Computed values

The (11-20) surface of indium monobismuthide (InBi) (space group P-6m2, No. 187) (5.1 Å slab) was studied in HSE06 (remark: doubtful), where its WF equals 3.64 eV.
Co3Al (space group P-6m2) was studied in OFR2, where its net spin moment equals 1.06 Bohr magnetons per atom.
Within r²SCAN+D3(BJ), InSnAgSe3 (space group Cmcm, No. 63) is found to have a computed max. energy gap near EF of 0.807 eV and a computed ε(lowest unoccupied) − ε(highest occupied) of 0.807 eV.
NiSe (space group P63/m) was studied in r2SCAN, where its ΔEf equals -0.28 eV per atom. Experiment gives NiSe (phase not stated) a formation enthalpy of -14.1 kcal/mol (298 K).
Within r2SCAN, the (001) surface of BiPtSb (space group P2_13, No. 198) (9.9 Å slab) is found to have a D(E) averaged from about 0.2 eV below to about 0.2 eV above EF of 0.367 states/eV per atom.
Within PBEsol, the (10-10) surface of Al3IrHf2 (space group P6_3/mmc, No. 194) (13.5 Å slab) is found to have a surface energy γ of 1.82 J/m^2.
Within r2SCAN, the (100) surface of TiSiC2 (space group P-4m2, No. 115) (4.8 Å slab) is found to have an avg. NN distance rNN of 1.882 Å, a height difference between the highest and lowest nuclei in the film of 3.289 Å and a minimum distance between any two atoms of 1.804 Å.
Within PBEsol, a (101)-cut slab of Ni4Co2Zr (slab thickness of about 11 Å, indexed in the ordered cell, Ni atoms nearest the surface replaced with Au) is found to have a WF of 5.15 eV.
Within r2SCAN, the neutral point defect Va_Br in NbOBrI2 (space group C2/m, No. 12) (30-atom simulation cell) is found to have a computed max. energy gap near EF of 0.529 eV and a computed ε(lowest unoccupied) − ε(highest occupied) of 0.349 eV.
Pd5Si (space group Cmcm, No. 63) was studied in HISS, where its D(E) averaged from about 0.4 eV below to about 0.4 eV above EF equals 0.408 states/eV per atom.
Within MACE-MPA-0+D3(BJ) (machine-learned potential), Sb substituting for S (site 2 of 5) in Sn2Pt2S5Se3 (space group Pm) (1 in 10) is found to have an energy of substitution of 0.97 eV.
The neutral point defect Nb_i in IrWNbO9 (space group P3, No. 143) (36-atom simulation cell) was studied in GAM, where its D(E) averaged from about 0.4 eV below to about 0.4 eV above EF equals 0.379 states/eV per atom.